Calculated properties

crystal & case & theory & remark & energy of the transition state relative to the neutral dangling bond alone, H2 in the gas and a hole at the valence edge of GaN [eV] \\
\hline
near-interface N dangling bond with two Si back bonds for Si3N4 on polar-oriented GaN & 1.8 Å into the amorphous Si3N4 from interface 2, the N face, (000-1), of GaN against Si3N4, total charge +1, reaction: among the atoms of N-H + H on an anion, a step that breaks N-H, N-Si and N-H and forms N-H, N-Si and N-H & HISS & one path at one site in one model; a more direct path may be much lower; more than one step, with one saddle converged; not checked against measurements & -3.44 \\